{"formula": "amorphous Hf0.7Al0.3OxNy (N/(N+O) = 0.5)", "xc": "r2SCAN+rVV10", "remark": "a learned potential made the glass; this method failed its lab check; its conductivities tend to be low", "Allen-Feldman thermal conductivity (600 K) [W/(m K)]": 0.941}
{"formula": "amorphous Si–B–H (28 at.% Si, 55 at.% B and 17 at.% H, ρ = 1.849 g/cm³)", "xc": "r2SCAN+rVV10", "remark": "a learned potential made the glass; this method failed its lab check; its conductivities tend to be low", "Allen-Feldman thermal conductivity (600 K) [W/(m K)]": 0.585}
{"formula": "amorphous As22Ge40Se38", "xc": "r2SCAN+rVV10", "remark": "a learned potential made the glass; this method failed its lab check; its conductivities tend to be low", "Allen-Feldman thermal conductivity (600 K) [W/(m K)]": 0.204}
{"formula": "amorphous Ga0.4Sn0.36Zn0.24O1.56", "xc": "r2SCAN+rVV10", "remark": "a learned potential made the glass; this method failed its lab check; its conductivities tend to be low", "Allen-Feldman thermal conductivity (100 K) [W/(m K)]": 0.454, "Allen-Feldman thermal conductivity (150 K) [W/(m K)]": 0.606, "Allen-Feldman thermal conductivity (200 K) [W/(m K)]": 0.709, "Allen-Feldman thermal conductivity (250 K) [W/(m K)]": 0.781, "Allen-Feldman thermal conductivity (400 K) [W/(m K)]": 0.894, "Allen-Feldman thermal conductivity (500 K) [W/(m K)]": 0.928}
{"formula": "amorphous Ta0.42Ti0.27Zr0.21Hf0.1O2.21", "xc": "r2SCAN+rVV10", "remark": "a learned potential made the glass; this method failed its lab check; its conductivities tend to be low", "Allen-Feldman thermal conductivity (100 K) [W/(m K)]": 0.386, "Allen-Feldman thermal conductivity (150 K) [W/(m K)]": 0.543, "Allen-Feldman thermal conductivity (200 K) [W/(m K)]": 0.661, "Allen-Feldman thermal conductivity (250 K) [W/(m K)]": 0.749, "Allen-Feldman thermal conductivity (400 K) [W/(m K)]": 0.897, "Allen-Feldman thermal conductivity (500 K) [W/(m K)]": 0.945}
{"formula": "amorphous Zn0.44In0.3Ga0.26O1.28", "xc": "r2SCAN+rVV10", "remark": "a learned potential made the glass; this method failed its lab check; its conductivities tend to be low", "Allen-Feldman thermal conductivity (100 K) [W/(m K)]": 0.459, "Allen-Feldman thermal conductivity (150 K) [W/(m K)]": 0.594, "Allen-Feldman thermal conductivity (200 K) [W/(m K)]": 0.684, "Allen-Feldman thermal conductivity (250 K) [W/(m K)]": 0.745, "Allen-Feldman thermal conductivity (400 K) [W/(m K)]": 0.837, "Allen-Feldman thermal conductivity (500 K) [W/(m K)]": 0.864}
{"formula": "amorphous Ti0.88Mg0.12O1.88", "xc": "r2SCAN+rVV10", "remark": "a learned potential made the glass; this method failed its lab check; its conductivities tend to be low", "Allen-Feldman thermal conductivity (100 K) [W/(m K)]": 0.568, "Allen-Feldman thermal conductivity (150 K) [W/(m K)]": 0.842, "Allen-Feldman thermal conductivity (200 K) [W/(m K)]": 1.04, "Allen-Feldman thermal conductivity (250 K) [W/(m K)]": 1.18, "Allen-Feldman thermal conductivity (400 K) [W/(m K)]": 1.40, "Allen-Feldman thermal conductivity (500 K) [W/(m K)]": 1.47}
{"formula": "amorphous In0.68Sn0.26W0.06O1.72", "xc": "r2SCAN+rVV10", "remark": "a learned potential made the glass; this method failed its lab check; its conductivities tend to be low", "Allen-Feldman thermal conductivity (600 K) [W/(m K)]": 0.864}
{"formula": "amorphous As5S11Se6Te78", "xc": "r2SCAN+rVV10", "remark": "a learned potential made the glass; this method failed its lab check; its conductivities tend to be low", "Allen-Feldman thermal conductivity (600 K) [W/(m K)]": 0.142}
{"formula": "amorphous As23S77", "xc": "r2SCAN+rVV10", "remark": "a learned potential made the glass; this method failed its lab check; its conductivities tend to be low", "Allen-Feldman thermal conductivity (600 K) [W/(m K)]": 0.172}
{"formula": "amorphous In90W10 oxide", "xc": "r2SCAN+rVV10", "remark": "a learned potential made the glass; this method failed its lab check; its conductivities tend to be low", "Allen-Feldman thermal conductivity (600 K) [W/(m K)]": 0.837}
{"formula": "amorphous Zn50Ge28W17Al5 oxide", "xc": "r2SCAN+rVV10", "remark": "a learned potential made the glass; this method failed its lab check; its conductivities tend to be low", "Allen-Feldman thermal conductivity (600 K) [W/(m K)]": 0.698}